Within PBEsol, Hf2TiIrSi4 (space group Pm) (-2.25% uniaxial strain along [010], other dimensions held) is found to have a N(E) within ~0.2 eV of EF of 0.417 states/eV per atom, a strain-induced change in total energy of 6.979 meV atom⁻¹ and a uniaxial normal stress (compression negative) of -6.547 GPa.

Within r2SCAN+rVV10, ZrTe2 (space group P-3m1) (+2.25% biaxial strain in the (0001) plane) is found to have a N(E) within ~0.2 eV of EF of 0.157 states/eV per atom, an average electron speed at the Fermi level of 3.320 10⁵ m/s, a strain-induced change in total energy of 7.967 meV atom⁻¹ and an average in-plane stress (tensile positive) of 1.772 GPa.